We ran RPBE on rescaled r²SCAN geometries on a freestanding (001) thin film (t = 1.77 nm) of NbAs in I41md, tetragonal (asymmetric slab of 12 atomic layers, ordered H adlayer (8.3 atoms/nm²) on the Nb-terminated top surface, 300 K, transport along the lower-conductivity in-plane <100> direction) (remark: not checked against measurements; functionals differ widely on its moments) and found that its ballistic conductance per width G/W at -0.2 eV relative to the Fermi level is 7.57 G₀/nm, its ballistic conductance per width G/W at -0.1 eV relative to the Fermi level is 6.91 G₀/nm, its ballistic conductance per width G/W at +0.1 eV relative to the Fermi level is 4.13 G₀/nm and its ballistic conductance per width G/W at +0.2 eV relative to the Fermi level is 2.94 G₀/nm.